DFT results

The (110) surface of TaOsSb in F-43m, cubic (slab thickness = 6.5 Å) was studied in DFT-LDA (remark: doubtful: it includes the strain energy of another functional's geometry), where its E_surf equals 2.4 J/m^2.
Vac_{Ag}^0 in Sr2Au3Ag in Cm, monoclinic (24-atom supercell) was studied in GGA-PBEsol, where its density of states within about 0.4 eV of the Fermi energy equals 0.333 states/eV per atom.
Cd substituting for Au in RhNiAuIn in F-43m (1 in 8) was studied in GGA-PBEsol, where its substitutional energy equals -0.3 eV.
O_{i}^0 in BaGa in R-3m, rhombohedral (28-atom supercell) was studied in r²SCAN (remark: doubtful: the moment doesn't fit the electron count, so bands are partly filled on this k-mesh), where its total spin moment per cell equals 1.25 Bohr magnetons and its highest spin magnetic moment among all atomic sites equals 0.019 Bohr magnetons.